Simulation summary

| Formula | Symmetry | Functional | Average distance from the Si site to its 2 nearest neighbors [Å] |
|---|---|---|---|
| H$_2$RbSi | C2 | r²SCAN | 1.540 |